Computed values

When an O atom (neighbours Zn at 1.97 Å (which has 5 O), In at 2.06 Å (5 O), In at 2.06 Å (5 O)) in amorphous InGaZnO4 of low density (5.24 g/cm³) (defect-free, quenched sample 2, 1 eV broadening, energy scale calibrated to ZnO's measured peak) is calculated with LAK with a full core hole on r²SCAN geometries (remark: such values missed their lab check; a learned potential made the glass), the oxygen K-edge photoabsorption onset (defined by σ reaching 0.25 Mb) is 531.07 eV, the centroid energy of the O K-edge absorption spectrum between 528 and 548 eV is 538.31 eV, the position of the 1st of 3 absorption peaks at the O K edge is 533.5 eV, the energy of the 2nd of 3 maxima in the oxygen K-edge X-ray absorption spectrum is 540.4 eV and the energy position of peak 3 of 3 in the O K-edge absorption spectrum is 545.3 eV.